Al7InP2As2Sb4 in Cm by GGA-PBEsol → formation energy -0.24 eV per atom